First-principles data

When Ni1 O4 Re1 in C2/m, No. 12 is calculated with r2SCAN meta-GGA, the largest atomic moment is 1.55 μB, the magnetisation is 0.00 T and the lead of parallel spins over the best other order is -44 meV per magnetic atom. We ran r2SCAN meta-GGA on Mn3 O8 Ti2 in C2/m, No. 12 and found that its energy of formation is -2.62 eV per atom. We ran r2SCAN+U on cubic perovskite BaCoO3 and found that its energy of formation is -1.78 eV per atom. We ran r2SCAN+rVV10 on NaGaGe2O6 pyroxene and found that its net moment is 0.00 μB per atom. When Bi1 Cl1 Na2 O2 in P-1, No. 2 is calculated with HSE06+D3, the energy of formation is -1.58 eV per atom. We ran r2SCAN meta-GGA on Chevrel-phase HgMo6Se8 and found that its volume is 21.6 Å³ per atom. We ran r2SCAN meta-GGA on Rh5Ga2Si in Pbam and found that its energy of formation is -0.68 eV per atom. We ran r2SCAN meta-GGA on ThV2Si2C in P4/mmm and found that its volume is 15.1 Å³ per atom.